Computed values

compound & case & functional & remark & result \\
\hline
isolated slab with 3 metal-atom layers built from bulk ferroelectric Pca21 HfO$_2$ in the (111) orientation & polar axis: c, substitution: O → 2 F, substitutions per face per cell: 4, cell area: 45 Å², face labels: by as-cut polarization & LDA on r²SCAN+rVV10 geometries & not checked against measurements & energy of the uncleaved crystal above the bulk monoclinic phase (space group P21/c) 48.6 meV per cation \\
isolated slab with 5 metal-atom layers built from bulk ferroelectric Pca21 Hf$_{0.5}$Zr$_{0.5}$O$_2$ in the (111) orientation & c-axis polarization, Hf and Zr occupying alternate planes, 1×2 lateral cell, adsorbed F⁻ on the positive face and F on O sites on the negative face, each at a coverage of 3 per 91 Å² & r²SCAN on r²SCAN+rVV10 geometries & not checked against measurements & energy of the uncleaved crystal above the bulk monoclinic phase (space group P21/c) 54.6 meV per cation; vacuum level difference between the polar faces (positive minus negative) 0.60 eV \\
a free-standing (111) film of 2 cation layers cut from polar orthorhombic (Pca21) ZrO2 & polar axis c, with 4 H2O taken up on each face per 46 Å² cell & LDA on r²SCAN+rVV10 geometries & not checked against measurements & energy of the uncleaved crystal above the bulk monoclinic phase (space group P21/c) 40.1 meV per cation \\